Calculated properties

W2TiMoSe8 (Pmm2) by PBE+rVV10L (remark: doubtful: it includes the strain energy of another functional's geometry) -> ΔH_mix relative to WMoSe₄ (Pmma) and WTiSe₄ (Pmma) 2.255 meV atom⁻¹